Computed values

With DFT-r2SCAN, we obtain for Ba2BiV3O11 in P21/c an occupation n_5p per Ba atom of 5.9, a centre of gravity of the occupied Ba 5p states with respect to the top of the valence band of -10.11 eV, an occupation n_6s per Bi atom of 1.8, a centre of gravity of the occupied Bi 6s states with respect to the top of the valence band of -7.41 eV, an occupation n_6p per Bi atom of 1.2 and a centre of gravity of the occupied Bi 6p states with respect to the top of the valence band of -3.62 eV.